Calculations on the gas-phase dissociation PMe2(SMe) → PMe2 + SMe with CCSD(T)//ωB97X-D3(BJ) (remark: not checked against measurements) yield a bond dissociation energy at 0 K of 2.85 eV.